Calculated properties

Task: estimate the r²SCAN result for the (100) surface of tetragonal YOF (P4/nmm) (ending in YOF over YOF).
Answer: surface energy 1.17 J/m2

Q: What does r²SCAN give for a (001) slab of SrRh$_2$O$_4$ (Pmmn, #59) (terminated by half a layer of Rh, with Sr beneath)?
A: The surface energy is 1.62 J/m2.

Q: What does r²SCAN give for a (001) slab of Ag$_2$S$_2$O$_7$ (silver(I) disulfate) (P-1, #2) (terminated by half a layer of O, with half a layer of O and S beneath)?
A: The surface energy is 0.24 J/m2.

Task: estimate the r²SCAN result for a (31-2) slab of ordered Mg$_{0.8}$Zn$_{0.2}$O (C2/m, #12) (Mg$_4$ZnO$_5$-terminated, with Mg$_4$ZnO$_5$ beneath).
Answer: surface energy 1.03 J/m2

Q: What does r²SCAN give for a (001) slab of BaAl$_2$Si$_2$ (Pnma, #62) (Ba-terminated, with Si beneath)?
A: The surface energy is 0.82 J/m2.

Task: estimate the r²SCAN result for a (001) slab of melilite-type Ba$_2$MgGe$_2$O$_7$ (terminated by 2 Ba, with 2 O beneath).
Answer: surface energy 0.91 J/m2

Q: What does r²SCAN give for the (101) surface of B19 WIr (Pmma) (ending in W over Ir)?
A: The surface energy is 3.47 J/m2.

Q: What does r²SCAN give for a (111) slab of B-vanadia (C2/c, #15) (O-terminated, with O and O beneath)?
A: The surface energy is 0.30 J/m2.

Task: estimate the r²SCAN result for a (100) slab of Ca$_4$GeN$_4$ (P2$_1$/c, #14) (Ca-terminated, with N beneath).
Answer: surface energy 1.18 J/m2

Q: What does r²SCAN give for a (010) slab of Hf$_2$(AsO$_4$)$_2$(SO$_4$) (Cc, #9) (terminated by half a layer of Hf, with O, 3 O, 2 O, 2 O, AsS, 3 O and O beneath)?
A: The surface energy is 1.13 J/m2.

Task: estimate the r²SCAN result for the (111) surface of Ni3Cu (Pm-3m) (ending in Ni3Cu over Ni3Cu).
Answer: surface energy 1.98 J/m2

Q: What does r²SCAN give for a (0001) slab of CrAs (chromium monoarsenide) (P6$_3$/mmc, #194) (terminated by half a layer of As, with Cr beneath)?
A: The surface energy is 1.67 J/m2.

Task: estimate the r²SCAN result for the (112) surface of scheelite LuNbO4 (I41/a) (ending in O over 2 O).
Answer: surface energy 1.20 J/m2

Q: What does r²SCAN+rVV10 give for a (100) slab of C$_{12}$H$_{14}$O$_{16}$Zn$_3$ (trizinc dicitrate dihydrate) (P-1, #2) (ZnO-terminated, with H beneath)?
A: The surface energy is 0.49 J/m2.

Q: What does r²SCAN+rVV10 give for a (100) slab of C$_9$H$_{11}$ClCuN$_6$ (Pmn2$_1$, #31) (H-terminated, with H, CN, 2 C, 2 H, N and CuC$_3$N$_2$H$_3$Cl beneath)?
A: The surface energy is 0.36 J/m2.

Q: What does r²SCAN give for the (001) surface of Sr2RuRhSi2 (P-4m2) (ending in Sr over Si)?
A: The surface energy is 0.28 J/m2.

Task: estimate the r²SCAN+U result for a (110) slab of MgV$_2$O$_4$ (I4$_1$/a, #88) (terminated by half a layer of Mg, with V$_2$O$_4$, pattern: 1 of 2 that end so beneath).
Answer: surface energy 1.52 J/m2

Task: estimate the r²SCAN result for the (101) surface of DyB2C2 (P4/mbm) (ending in half a plane of Dy over BC).
Answer: surface energy 1.96 J/m2

In experiments on Sn (I41/amd), the mean surface energy is 0.685 J/m² (at the melting point).
Q: What does r²SCAN give for a (100) slab of Sn (elemental tin) (Fm-3m, #225) (Sn-terminated, with Sn beneath)?
A: The surface energy is 0.34 J/m2.

Q: What does r²SCAN+rVV10 give for a (20-1) slab of Ba$_2$SrCaSe$_4$ (P2/m, #10) (terminated by half a layer of Ba, with Se beneath)?
A: The surface energy is 0.78 J/m2.

Q: What does r²SCAN+rVV10 give for the (100) surface of Hg2CdSe2S (Cmc21) (ending in HgSe over CdS)?
A: The surface energy is 0.28 J/m2.

Task: estimate the r²SCAN result for the (100) surface of LaPdGa (Pnma) (ending in La over Ga).
Answer: surface energy 1.11 J/m2

Q: What does r²SCAN+rVV10 give for a (001) slab of CsCuS$_4$ (P2$_1$2$_1$2$_1$, #19) (Cs-terminated, with S beneath)?
A: The surface energy is 0.24 J/m2.

Q: What does r²SCAN give for a (10-11) slab of C14 Laves phase TiFe$_2$ (terminated by half a layer of Fe, with TiFe beneath)?
A: The surface energy is 2.71 J/m2.